{"formula": "bare Ru(0001) surface", "case": "tetrakis(dimethylamido)hafnium adsorbed on a full inhibitor layer of ethanethiol (bound by EtSH → C2H5S* + ½ H2; 6.3 per nm²), less one molecule per cell,, 1.57 nm² supercell", "xc": "r²SCAN+rVV10", "minimum molecule–inhibitor H–H distance [Å]": 2.23, "precursor Hf height relative to the top of the undisturbed layer (highest heavy atom) [Å]": 3.7, "net QTAIM (Bader) charge of the adsorbed species [e]": 0.01}
{"formula": "gas-phase reaction AlCpCl2 → AlCpCl + Cl", "xc": "a collision-limit estimate on PBE0-D3(BJ) with Lindemann falloff", "remark": "not checked against measurements", "common logarithm of an upper bound to k in s⁻¹ at 300 °C, N2 bath gas at 100 Pa": -25.5}